crystal  space group  functional  remark  net magnetic moment [μB per atom]
Sr7CoMn4Sb4O24  P1  DFT-HSE06  -  0.33
Ag2ZnGeTe2S2  C2  DFT-HSE06  -  0.00
RbLaTa2O7  P4/mmm  DFT-HSE06  -  0.00
La$_{17}$Sn$_6$WO$_{36}$  No. 1  DFT-r2SCAN  the magnetic order is undecided  0.02